{"formula": "Ti3CN2", "sg": "P-3m1", "case": "(10-10) surface, 5.2 Å film", "xc": "DFT (PBE)", "avg. NN distance rNN [Å]": 1.934, "separation of the film's two opposite outermost atomic planes [Å]": 4.010, "shortest nearest-neighbor distance [Å]": 1.901}
{"formula": "InTe (101) surface", "sg": "I4/mcm", "case": "film 10.7 angstroms in thickness", "xc": "DFT (PBEsol)", "avg. NN distance rNN [Å]": 2.883, "separation of the film's two opposite outermost atomic planes [Å]": 8.975, "shortest nearest-neighbor distance [Å]": 2.678}
{"formula": "Ta2N", "sg": "I41/amd", "case": "(110) surface, 6.2 Å film", "xc": "DFT (PBEsol)", "avg. NN distance rNN [Å]": 2.034, "separation of the film's two opposite outermost atomic planes [Å]": 4.677, "shortest nearest-neighbor distance [Å]": 1.940}
{"formula": "Ni3S2 (10-11) surface", "sg": "R32", "case": "film 4.1 angstroms in thickness", "xc": "DFT (PBE)", "avg. NN distance rNN [Å]": 2.212, "separation of the film's two opposite outermost atomic planes [Å]": 2.075, "shortest nearest-neighbor distance [Å]": 2.201}
{"formula": "IrSi", "case": "(100) film, about 8 Å thick, with Cu for the outermost Si", "xc": "DFT (PBE)", "avg. NN distance rNN [Å]": 2.426, "vertical distance between the top and bottom atoms [Å]": 7.210, "substituent–host nearest-neighbor distance in the film [Å]": 2.458}
{"formula": "ordered In0.75Al0.25As (010) surface", "sg": "Cm", "case": "film 6.3 angstroms in thickness", "xc": "DFT-LDA", "avg. NN distance rNN [Å]": 2.520, "separation of the film's two opposite outermost atomic planes [Å]": 4.793, "shortest nearest-neighbor distance [Å]": 2.418}
{"formula": "ordered Sb2S0.5SeTe1.5", "sg": "Cm", "case": "sheet, 2 ML", "xc": "r²SCAN+D3(BJ)", "avg. NN distance rNN [Å]": 2.880, "vertical distance between the top and bottom atoms [Å]": 17.03, "average spacing between adjacent layers [Å]": 10.01}
{"formula": "wurtzite BeO (10-10) surface", "sg": "P6_3mc", "case": "film 9.3 angstroms in thickness", "xc": "DFT (PBEsol)", "avg. NN distance rNN [Å]": 1.586, "separation of the film's two opposite outermost atomic planes [Å]": 7.711, "shortest nearest-neighbor distance [Å]": 1.503}